DFT results

Calculations on the (11-24) surface of SrPdAs (space group P63/mmc) with DFT (r2SCAN) yield a surface formation energy of 0.89 J/m2.
Calculations on the (22-1) surface of P4O8 (space group C2/c) with r²SCAN+rVV10 yield a surface formation energy of 0.18 J/m2.
With DFT (r2SCAN), we obtain for the (10-2) surface of lanthanum platinum boride (La2Pt4B) (space group P21/m, monoclinic) a surface formation energy of 1.04 J/m2.
With DFT (r2SCAN), we obtain for the (40-1) surface of thorium palladium silicide (Th3Pd2Si4) (space group C2/m, monoclinic) a surface formation energy of 1.43 J/m2.
With DFT (r2SCAN), we obtain for a Tl2TeS3(100) slab (space group Pnma, orthorhombic) a surface formation energy of 0.15 J/m2.
With DFT (r2SCAN), we obtain for the (11-20) surface of manganese aluminum silicide (MnAl6Si2) (space group P-62m, hexagonal) (remark: perhaps lowered by a distortion) a surface formation energy of 1.05 J/m2.
Calculations on the (112) surface of hafnium silicide (Hf2Si) (space group I4/mcm, tetragonal) with DFT-LDA yield a surface formation energy of 2.53 J/m2.
With DFT (r2SCAN), we obtain for the (11-21) surface of HfMnGe (space group P-62m) a surface formation energy of 1.79 J/m2.
With DFT (r2SCAN), we obtain for the (-411) surface of NdIn3Al8Sb12 (space group P1) a surface formation energy of 0.55 J/m2.
With r²SCAN+rVV10, we obtain for the (11-20) surface of gallium aluminum antimonide (GaAlSb2) (space group R3m, rhombohedral) a surface formation energy of 0.73 J/m2.
Calculations on the (01-13) surface of mercury cadmium sulfide (HgCdS2) (space group P3m1, trigonal) with r²SCAN+rVV10 (remark: may be polar) yield a surface formation energy of 0.57 J/m2.
With r²SCAN+rVV10, we obtain for a Sn4In8Cd3FeAs16(101) slab (space group I-4m2, tetragonal) a surface formation energy of 0.77 J/m2.
With DFT (r2SCAN), we obtain for the (110) surface of OsBe7Ge8As16 (space group P1) a surface formation energy of 0.78 J/m2.
With r²SCAN+rVV10, we obtain for the (103) surface of AgZn2InS4 (space group I-4) a surface formation energy of 0.71 J/m2.
With r²SCAN+rVV10, we obtain for the (001) surface of silver tin telluride (Ag3SnTe4) (space group I-42m, tetragonal) a surface formation energy of 0.39 J/m2.
With DFT (r2SCAN), we obtain for the (20-1) surface of Y8As4S3 (space group C2/m) a surface formation energy of 0.75 J/m2.